DFT results

| Compound | Symmetry | Case | Method | Remark | Result |
|---|---|---|---|---|---|
| Cs3At2IBr3Cl3 | No. 8 | - | PET-MAD-S 1.6+D3(BJ) (machine-learned potential) | - | volume 38.3 Å³ per atom |
| LaHfP2 | No. 166 | - | LDA | - | volume 20.9 Å³ per atom |
| hcp Ag | P63/mmc | +2% biaxial strain in the (11-20) plane, other dimensions held | WC | - | density of states N(E) averaged over approximately EF ± 0.2 eV 0.286 states/eV per atom; average Fermi velocity 13.53 10⁵ m/s |
| YZrAl4 | No. 216 | - | r2SCAN | without LO-TO splitting | maximum zone-center phonon frequency (no LO-TO splitting) 439 cm-1 |
| GaBiS2 | P2/c | - | HSE06 | - | density of states N(E) averaged over approximately EF ± 0.2 eV 0.084 states/eV per atom |
| NaBaAgSnSe4 | No. 82 | - | HISS | - | calculated energy gap 2.17 eV |
| MgCdS2 | No. 156 | uniaxial strain ∥ [1-100]: -1% | BEEF-vdW | - | volume 24.8 Å³ per atom |
| TiNbRu4Al2 | P4/mmm | - | r2SCAN | - | basal-plane ρe-ph at 300 K 20.04 micro-ohm cm; phonon resistivity ρph parallel to c at T = 300 K 21.67 micro-ohm cm; λ 0.276; electronic mean free path ℓ at 300 K 7.413 nm |
| Zn2Hg3Te5 | I-4m2 | - | LDA | doubtful: it includes the strain energy of another functional's geometry | enthalpy of formation -0.12 eV/atom |
| VAl2W3 | No. 123 | - | r2SCAN | without LO-TO splitting | maximum zone-center phonon frequency (no LO-TO splitting) 351 cm-1 |
| ZrNiB4 | No. 65 | - | r2SCAN | - | volume 8.9 Å³ per atom |
| Hf2Zr3NbN6 | No. 187 | - | OFR2 | doubtful: it includes the strain energy of another functional's geometry | enthalpy of formation -1.84 eV/atom |
| In2Al2N3As | No. 6 | (001) in-plane biaxial strain of -2% | SOGGA | - | volume 14.8 Å³ per atom |
| TaWCo4 | No. 65 | - | PBEsol | doubtful: the cells may differ in a second way, such as a distortion that only some of them made, so their differences needn't come from the stated change; without LO-TO splitting | maximum zone-center phonon frequency (no LO-TO splitting) 243 cm-1 |
| CaScTaIr2 | No. 119 | - | r2SCAN | - | calculated energy gap 0.00 eV |
| TiNbAl2 | No. 225 | - | WC+SOC | - | calculated energy gap 0.00 eV |
| Mn2Sn | No. 139 | - | r2SCAN | - | calculated energy gap 0.00 eV |
| YScCu2O2S2 | P4mm | - | SevenNet-0+D3(BJ) (machine-learned potential) | without LO-TO splitting | maximum zone-center phonon frequency (no LO-TO splitting) 546 cm-1 |
| Pd2Fe7 | No. 162 | - | r2SCAN | doubtful: the cells may be in different spin or electronic states, so their differences needn't come from the stated change; without LO-TO splitting | maximum zone-center phonon frequency (no LO-TO splitting) 290 cm-1 |
| LiMoOsGa | No. 216 | - | HSE06 | without LO-TO splitting | maximum zone-center phonon frequency (no LO-TO splitting) 457 cm-1 |
| Au2Ca2BiSb | P-4m2 | - | HSEsol | - | density of states N(E) averaged over approximately EF ± 0.4 eV 0.050 states/eV per atom; highest phonon frequency at q = 0 for the cell used in the calculation 206.9 cm-1 |
| IrCoAl2 | No. 225 | - | PBEsol | - | volume 12.4 Å³ per atom |
| Pt3SSe5 | No. 156 | - | optB88-vdW | - | density of states N(E) averaged over approximately EF ± 0.2 eV 0.256 states/eV per atom |
| LaPdMnGe2 | No. 119 | (110) in-plane biaxial strain of +2% | HSE06 | - | volume 20.3 Å³ per atom |